Simulation summary

[PBEsol] SnO2 (space group I4/m), +2.25% shear strain between [100] and [001]: average electron effective mass = 0.30 m_0 [expt.: unstrained SnO2 (P42/mnm): electron mass 0.3 m_e (density-of-states)]
[PBEsol] BaAgNiAl5 (space group Imm2): cell volume per atom = 19.1 A^3/atom